DFT results

| formula | space group | case | theory | specific surface energy [J m-2] |
|---|---|---|---|---|
| HgZn₃S₃Te(11-20) surface | P3m1, trigonal | thickness t = 8.0 Å | hybrid DFT (HSE06) | 0.18 |